Simulation summary

* abstraction reaction IrH(CO)$_4$ + Cl → Ir(CO)$_4$ + HCl in the gas phase: transition-state theory with Eckart tunneling on PBE0-D3(BJ)//ωB97X-D3(BJ) (remark: not checked against measurements; in ωB97M-V at 300 °C it's limited by collisions, so only an upper bound; overstated, as the saddle lies below the reactants; strong spin-orbit coupling is left out) common logarithm of the high-pressure limiting rate coefficient in cm³ molecule⁻¹ s⁻¹ at 100 °C -9.4, common logarithm of the high-pressure limiting rate coefficient in cm³ molecule⁻¹ s⁻¹ at 200 °C -9.4, common logarithm of the high-pressure limiting rate coefficient in cm³ molecule⁻¹ s⁻¹ at 300 °C -9.3, common logarithm of the high-pressure limiting rate coefficient in cm³ molecule⁻¹ s⁻¹ at 400 °C -9.3
* amorphous In$_2$O$_3$ (a-In$_2$O$_3$), In atom (with a share of the trapped electrons; neighbours O at 2.12, 2.13, 2.24 and 2.57 Å; nearest metal In at 2.86 Å; 1.87 Å from the defect) at an O vacancy (charge 0; the missing O was bonded to 4 In; nearest metals In at 1.9 Å, In at 2.1 Å, In at 2.3 Å, In at 2.8 Å and In at 3.9 Å): HSE06 on r²SCAN geometries (remark: such values missed their lab check, which had only other elements; a learned potential made the glass; the structure isn't a minimum in HSE06; it may ionize in a larger cell) C_Q(¹¹⁵In) -287 MHz, EFG asymmetry parameter η 0.25
* the aqueous cleavage of the Zr-N bond of Zr(OH)3-NH2 (a cluster model of the oxidised surface of a nitride of Zr) by acid hydrolysis with H3O⁺, 3 further explicit waters, etchant at 1 mol/L, hydrolysis: ωB97M-V/C-PCM//B3LYP-D4 (remark: this method missed its lab check; the metal has fewer neighbors than in many solids, so may react far more easily than its film; the metal may hold too few waters; ωB97M-V's barriers on metals are below measured ones) free energy of activation ΔG$_{act}$ (25 °C, max. rise from reactants or any prior minimum) 53.0 kJ/mol, common logarithm of the transition-state theory (TST) rate per bond per second in 1 molar etchant at 25 °C 3.5
* In-Ga-Zn oxide (amorphous, 1:4:1 metal atomic ratio), In atom (bonded to 5 O; 3.35 Å from the defect) at an O vacancy (charge 0; the missing O was bonded to 2 Ga and 1 Zn; nearest metals Ga at 1.6 Å, Zn at 1.7 Å, Ga at 2.2 Å, Ga at 2.6 Å and In at 3.3 Å): r²SCAN (remark: such values missed their lab check, which had only other elements; a learned potential made the glass; the sign means little, as η is near 1) C_Q(¹¹⁵In) 178 MHz, EFG asymmetry parameter η 0.93
* BN (F-43m), Fe on B's site, net spin 4 μB at charge +1 and 5 μB at charge 0, in a metastable form at charge +1: r²SCAN (remark: a lower electronic state was found) offset ΔQ of the potential energy curve minima for charge states +1 and 0 0.55 amu^½ Å, maximum displacement of any atom between the q = +1 and q = 0 geometries 0.05 angstrom
* clean Pt(111) surface, C atom (in C2H5Zn; bonded to 2 H, C and Zn) of the adsorbed product of the step ZnEt2 → ZnEt* + Et*, surface coverage 0.94 nm⁻²: PBEsol ΔSCF on r²SCAN+rVV10 geometries (remark: not checked against measurements; the program warned about the relaxation's electronic state; the product may have lower forms) core-level C 1s binding-energy shift (relative to C bonded to 2 H, C and Zn in gaseous ZnEt2, after adding the adsorbate-free surface's work function) -0.93 eV
* hydroxylated (0001) surface of α-Al$_2$O$_3$ at a bridging OH coverage of 15.3 nm⁻², band of the wag of CH2 bonded to C and Si (mixed with the rock of CH3 bonded to C; twist of CH2 bonded to C and Si; 2 modes per cell) at the reacting site after the step O-H* + Si(nPr)Cl3 → O-Si(nPr)Cl2* + HCl, cell area 1.4 nm²: rev-vdW-DF2 (remark: not checked against measurements; the product may have lower forms) out-of-plane IR intensity per cell 4.8 km/mol
* perovskite SrTiO$_3$ with 2 Er substituting for Ti and 1 O vacancy per 8 formula units, lowest-energy configuration found, zero stress, space group P1: r²SCAN+rVV10 (remark: not checked against measurements; 4f levels left out) normalised weight w_O at the valence band edge 0.96, Ti character of the CBM 0.83, O character of the CBM 0.09, Er character of the CBM 0.05
* the reaction Me-amd* → CH3NC(CH3)NCH2* + H* on η2-CuAl(001), Me-amd: N,N'-dimethylacetamidinate: non-spin-polarized r²SCAN+rVV10//rev-vdW-DF2 (remark: the same calculation in rev-vdW-DF2 missed its lab check; these minima needn't be the lowest) forward energy barrier measured from the nearest reactant-side minimum along the reaction path 1.768 eV, activation energy for the back reaction from the local minimum just after the saddle point 0.888 eV
* rhombohedral LAO, N$_\text{O}$-Va$_\text{Al}$ complex, charge +2, C1 symmetry, atom: the defect's N, with 2 O and 3 La as neighbours: r²SCAN Einstein frequency along the stiffest axis (all other atoms fixed) 974 cm-1, Einstein wavenumber along the intermediate principal axis (all other atoms fixed) 952 cm-1, Einstein wavenumber along the softest principal axis (all other atoms fixed) 393 cm-1
* OH⁻-induced Ge–Ge cleavage of Ge(OH)F$_2$-GeH$_3$ in water (cluster model for Ge), microsolvated by 3 extra waters, 1 mol/L etchant, associative route: r²SCAN-D4/SMD//B3LYP-D4 (remark: this method missed its lab check) relative Gibbs energy of the post-reaction complex (25 °C, separated reactants as zero) -62.4 kJ/mol
* hexagonal lanthana (P$\bar{3}$m1, trigonal), Co$_\text{La}$, charge +2, spin 3, about Cs symmetry, nucleus: La with 7 O at 2.32 to 2.69 Å, 5.98 Å from the atom with the most spin: PBEsol on HSE06 geometries (remark: a lower, rearranged state exists; not a gapped ground state in this method) ∫(ρ↑ − ρ↓) dV over the atom's Voronoi cell 0.011 electrons